We ran PBEsol on a neutral antimony-on-arsenic antisite (SbAs) (site 3 of 5) in Ga<sub>6</sub>As<sub>5</sub>Sb (P1) (24 atoms per supercell, pure elements as reference) and found that its formation energy is 0.46 eV. When a neutral oxygen self-interstitial (O<sub>i</sub>) in Ba<sub>2</sub>IrO<sub>4</sub> (I4/mmm) (35 atoms per supercell, pure elements as reference) is calculated with r2SCAN, the formation energy is 1.33 eV. We ran r2SCAN+D3(BJ) on a neutral gallium-on-aluminum antisite (GaAl) (site 2 of 2) in GaAl<sub>2</sub>N<sub>3</sub> (Cmc2<sub>1</sub>) (48 atoms per supercell, pure elements as reference) and found that its formation energy is 1.97 eV. When a neutral silicon-on-carbon antisite (SiC) (4-fold site) in TaSiC<sub>2</sub> (P6<sub>3</sub>mc) (32 atoms per supercell, pure elements as reference) is calculated with PET-OMAD-S (machine-learned potential), the formation energy is 2.68 eV. We ran rSCAN on neutral copper in an interstitial position (Cu_i) in ordered MoS0.5Se0.5Te (P3m1, #156) (24-atom supercell, referenced to the pure elements) (remark: doubtful: it includes the strain energy of another functional's geometry) and found that its formation energy is 1.52 eV. We ran LDA on a neutral P-on-Ga antisite in GaAl2P3 (P3m1) (24-atom cell, from the pure elements) (remark: doubtful: it includes the strain energy of another functional's geometry) and found that its formation energy is 2.52 eV. We ran MEAM (force field) on a neutral lattice vacancy (VLi) (site 1 of 2) in 9R Li (48 atoms per supercell, pure elements as reference) and found that its formation energy is 0.49 eV. We ran r2SCAN on a neutral tungsten self-interstitial (W<sub>i</sub>) in WMo<sub>3</sub>S<sub>8</sub> (P-6m2) (48 atoms per supercell, pure elements as reference) (remark: doubtful: it includes the strain energy of another functional's geometry) and found that its formation energy is 5.60 eV. When a neutral rhodium vacancy (VRh) in RuRhAl<sub>2</sub> (P4/mmm) (32 atoms per supercell, pure elements as reference) is calculated with MACE-MPA-0 (machine-learned potential), the formation energy is 2.37 eV. When a neutral indium vacancy (VIn) (next to 3 N and 1 P) in In<sub>2</sub>NP (R3m) (28 atoms per supercell, pure elements as reference) is calculated with PBE, the formation energy is 3.53 eV. When a neutral Ga vacancy (site 2 of 2) in InGa3As4 (P-4m2) (32-atom cell, from the pure elements) is calculated with MACE-MPA-0 (machine-learned potential), the formation energy is 2.22 eV. When a neutral bismuth vacancy (VBi) (site 2 of 3) in Bi<sub>3</sub>SbSTe<sub>5</sub> (P1) (30 atoms per supercell, pure elements as reference) is calculated with PBE+D3(BJ), the formation energy is 1.93 eV.